At the r2SCAN+U level, Fe$_2$(OH)$_3$Cl (ferrous hydroxychloride) (P2$_1$/c) shows an electrons per atom (filled shells, Fe 3d) of 6.2, a band centre from the valence band top (filled shells, Fe 3d) of -3.25 eV, an electrons per atom (filled shells, O 2p) of 5.2, a band centre from the valence band top (filled shells, O 2p) of -4.69 eV, an electrons per atom (filled shells, H 1s) of 0.3 and a band centre from the valence band top (filled shells, H 1s) of -7.35 eV.
At the r2SCAN+rVV10 level, C$_5$H$_4$IN$_2$O$_2$Rh (P2$_1$/c) shows an electrons per atom (filled shells, N 2p) of 3.3, a band centre from the valence band top (filled shells, N 2p) of -6.77 eV, an electrons per atom (filled shells, H 1s) of 0.6, a band centre from the valence band top (filled shells, H 1s) of -8.10 eV, an electrons per atom (filled shells, I 5p) of 5.4 and a band centre from the valence band top (filled shells, I 5p) of -2.02 eV.